{"formula": "In₄GaTe₄Se", "sg": "Imm2", "case": "point defect V(Te)⁰ (site 1 of 4), 30-site supercell, all Δμ = 0 relative to the elemental phases", "xc": "PET-OMat-S (machine-learned potential)", "defect formation enthalpy ΔH_f [eV]": 1.34}
{"formula": "Ba₂GaAsO", "sg": "P-1", "case": "point defect V(Ga)⁰, 30-site supercell, all Δμ = 0 relative to the elemental phases", "xc": "hybrid DFT (HSE06)", "remark": "doubtful: it includes the strain energy of another functional's geometry", "defect formation enthalpy ΔH_f [eV]": 1.34}
{"formula": "Sr₂Pt₄Zn₃Ga", "sg": "P-4m2", "case": "point defect Ga(Zn)⁰ (4-fold site), 30-site supercell, all Δμ = 0 relative to the elemental phases", "xc": "hybrid DFT (HSE06)", "remark": "doubtful: it includes the strain energy of another functional's geometry", "defect formation enthalpy ΔH_f [eV]": -0.39}
{"formula": "Ti₃TaWC₅", "sg": "R3m", "case": "point defect V(Ta)⁰, 40-site supercell, all Δμ = 0 relative to the elemental phases", "xc": "DFT (PBEsol)", "remark": "doubtful: the cell's symmetry or starting geometry may have kept it from a lower structure", "defect formation enthalpy ΔH_f [eV]": 6.82}
{"formula": "GeSi₁₁", "sg": "Fmm2", "case": "point defect V(Si)⁰ (site 8 of 8), supercell size: 36 atoms, chemical potential limit: Ge-rich", "xc": "DFT-LDA", "remark": "doubtful: it includes the strain energy of another functional's geometry", "defect formation enthalpy ΔH_f [eV]": 3.56}
{"formula": "Pt₃NiCuAl₇", "sg": "Amm2", "case": "point defect V(Al)⁰ (site 3 of 5), 24-site supercell, all Δμ = 0 relative to the elemental phases", "xc": "hybrid DFT (HSE06)", "remark": "doubtful: it includes the strain energy of another functional's geometry", "defect formation enthalpy ΔH_f [eV]": 3.38}
{"formula": "Ti₄Ir₃", "sg": "P6₃/m", "case": "point defect Cᵢ⁰, supercell size: 28 atoms, chemical potential limit: Ti-rich", "xc": "DFT (PBEsol)", "defect formation enthalpy ΔH_f [eV]": -1.17}
{"formula": "SiTe₂", "sg": "C2/c", "case": "point defect Siᵢ⁰, supercell size: 36 atoms, chemical potential limit: Te-rich", "xc": "DFT-LDA", "remark": "doubtful: it includes the strain energy of another functional's geometry", "defect formation enthalpy ΔH_f [eV]": 0.96}
{"formula": "TiMo₇", "sg": "R-3m", "case": "point defect Ti(Mo)⁰ (site 2 of 3), supercell size: 32 atoms, chemical potential limit: Ti-rich", "xc": "DFT (r2SCAN)", "defect formation enthalpy ΔH_f [eV]": -0.40}
{"formula": "ZrTi3Pd12", "sg": "P4/mmm", "case": "neutral Pd vacancy (site 2 of 5), 32-atom cell, from the pure elements", "xc": "hybrid DFT (HSE06)", "remark": "doubtful: it includes the strain energy of another functional's geometry", "defect formation enthalpy ΔH_f [eV]": 2.50}
{"formula": "Ga₇P₃As₄", "sg": "R3m", "case": "point defect V(Ga)⁰ (site 5 of 7), 42-site supercell, all Δμ = 0 relative to the elemental phases", "xc": "PET-OMat-S (machine-learned potential)", "defect formation enthalpy ΔH_f [eV]": 3.99}
{"formula": "Y₃PdAuAgIn₃", "sg": "P3", "case": "point defect Nᵢ⁰, 27-site supercell, all Δμ = 0 relative to the elemental phases", "xc": "DFT (PBEsol)", "defect formation enthalpy ΔH_f [eV]": -0.07}
{"formula": "BaMg₆Zn₄", "sg": "P-6m2", "case": "point defect V(Zn)⁰ (9-fold site), 33-site supercell, all Δμ = 0 relative to the elemental phases", "xc": "DFT (PBEsol)", "defect formation enthalpy ΔH_f [eV]": 0.86}
{"formula": "NbPd₁₄Ag", "sg": "P4/mmm", "case": "point defect Nb(Pd)⁰ (site 5 of 5), 32-site supercell, all Δμ = 0 relative to the elemental phases", "xc": "vdW-DF", "remark": "doubtful: it includes the strain energy of another functional's geometry", "defect formation enthalpy ΔH_f [eV]": -1.23}
{"formula": "Ag₂CdI₄", "sg": "I-42m", "case": "point defect V(Ag)⁰, 35-site supercell, all Δμ = 0 relative to the elemental phases", "xc": "DFT-LDA", "remark": "doubtful: it includes the strain energy of another functional's geometry", "defect formation enthalpy ΔH_f [eV]": 0.91}
{"formula": "CrAlF₆", "sg": "R-3", "case": "point defect V(Al)⁰, 32-site supercell, all Δμ = 0 relative to the elemental phases", "xc": "r²SCAN+rVV10", "defect formation enthalpy ΔH_f [eV]": 12.94}
{"formula": "HfPdSi", "sg": "Pnma", "case": "neutral Hf vacancy, 24-atom cell, from the pure elements", "xc": "AM05", "remark": "doubtful: it includes the strain energy of another functional's geometry", "defect formation enthalpy ΔH_f [eV]": 4.54}
{"formula": "Hf₂MoN₃", "sg": "P-6m2", "case": "point defect Nᵢ⁰, 48-site supercell, all Δμ = 0 relative to the elemental phases", "xc": "DFT (PBEsol)", "defect formation enthalpy ΔH_f [eV]": 1.89}
{"formula": "Ba₂Mg₆Ge₃", "sg": "P31m", "case": "point defect Nᵢ⁰, 33-site supercell, all Δμ = 0 relative to the elemental phases", "xc": "hybrid DFT (HSE06)", "remark": "doubtful: it includes the strain energy of another functional's geometry", "defect formation enthalpy ΔH_f [eV]": -0.86}
{"formula": "MnCo₇", "sg": "Fm-3m", "case": "point defect V(Co)⁰ (next to 12 Co), supercell size: 32 atoms, chemical potential limit: Co-rich", "xc": "DFT (r2SCAN)", "remark": "doubtful", "defect formation enthalpy ΔH_f [eV]": 2.32}
{"formula": "TaNb₄TiC₃", "sg": "Cm", "case": "point defect V(Ta)⁰, 36-site supercell, all Δμ = 0 relative to the elemental phases", "xc": "DFT (r2SCAN)", "defect formation enthalpy ΔH_f [eV]": 5.21}
{"formula": "SnPt₃Se₈", "sg": "P-3m1", "case": "point defect Pt(Se)⁰ (site 1 of 4), 36-site supercell, all Δμ = 0 relative to the elemental phases", "xc": "r²SCAN+D3(BJ)-ATM+SOC", "remark": "doubtful: it includes the strain energy of another functional's geometry", "defect formation enthalpy ΔH_f [eV]": 1.19}
{"formula": "V3Te2", "sg": "I4/mmm", "case": "neutral Te vacancy, 25-atom cell, Te-rich", "xc": "SOGGA", "remark": "doubtful: it includes the strain energy of another functional's geometry", "defect formation enthalpy ΔH_f [eV]": 1.74}
{"formula": "CrTi₃C₃N", "sg": "Cm", "case": "point defect V(C)⁰ (site 1 of 3), 32-site supercell, all Δμ = 0 relative to the elemental phases", "xc": "MACE-MPA-0 (machine-learned potential)", "remark": "doubtful", "defect formation enthalpy ΔH_f [eV]": 0.81}